First-principles data

According to DD-PBE0 on HSE06 geometries, substitutional Al on the Ti site paired with substitutional F on the O site in tetragonal strontium titanate (charge +1, spin 1/2, on the O site with 4 Sr and 2 Ti at a mean 2.49 Å, about C1 symmetry, nucleus: Ti with 6 O at 1.85 to 2.18 Å, 2.18 Å from the atom with the most spin) (remark: some of the distortion may be the host's own) has an isotropic HFCC of titanium-47 of 0.94 MHz, a dipolar hyperfine constant T for ⁴⁷Ti (A∥ = a_iso + 2T) of -0.26 MHz, a ⁴⁷Ti quadrupolar coupling constant of 21.0 MHz and a local spin population from Voronoi analysis of -0.009 electrons.